Task: estimate the r2SCAN meta-GGA result for monoclinic Ta15SnGeC14 (P21/m, No. 11).
Answer: V/N 12.0 Å^3/atom

Task: estimate the r2SCAN meta-GGA result for orthorhombic InAs3O9 (Pna21, No. 33).
Answer: energy gain upon hole self-trapping 1.01 eV and self-trapped hole level depth 2.39 eV

Task: estimate the r2SCAN meta-GGA result for a neutral vacancy on the S sublattice in monoclinic Rb3Ac2AuS4 (rubidium actinium gold sulfide) (P21/m, No. 11).
Answer: change in total cell magnetization due to one vacancy 0.00 Bohr magnetons

Q: What does r2SCAN meta-GGA give for trigonal CuCo2PtTe6 (copper cobalt platinum telluride) (P-31m, No. 162)?
A: The V/N is 22.2 Å^3/atom.

Q: What does HSE06 hybrid DFT give for tetragonal InAlI4 (indium aluminum iodide) (I-4, No. 82)?
A: The calculated smallest direct band-gap energy E_g,dir is 3.97 eV, the calculated band gap including spin-orbit coupling is 3.66 eV, the crystallographic density D_x is 3.49 g/cm3 and the signed distance to the hull of all other phases (positive above) is 27 meV/atom.

Q: What does r2SCAN meta-GGA give for tetragonal Sr4As2O (101) (I4/mmm, No. 139)?
A: The surface energy γ is 0.66 J m⁻².

Q: What does HSE06 hybrid DFT give for PbMgCl6 (P-31c)?
A: The calculated band gap E_g is 2.90 eV.

Q: What does r2SCAN meta-GGA give for monoclinic BeSiAs2 (101) (P21, No. 4)?
A: The surface energy γ is 0.82 J m⁻².

Task: estimate the r2SCAN meta-GGA result for orthorhombic BaCe2O4 (barium cerium oxide) (Cmcm, No. 63).
Answer: shear modulus μ 41 GPa and Young's modulus 108 GPa

Task: estimate the r2SCAN meta-GGA result for tetragonal CuBO2 (102) (I-42d, No. 122).
Answer: surface energy γ 0.42 J m⁻²

Q: What does r2SCAN meta-GGA give for Zr (R-3m)?
A: The ΔH_f is 0.04 eV/atom.

Q: What does derived from HSE06, and from the study of self-trapping (r2SCAN+rVV10, with the carrier's self-interaction removed), with any spin-orbit correction give for monoclinic Mg3Zn12GeF32 (C2, No. 5)?
A: The calculated band gap (including any spin-orbit correction) minus the self-trapped hole level depth is 1.43 eV.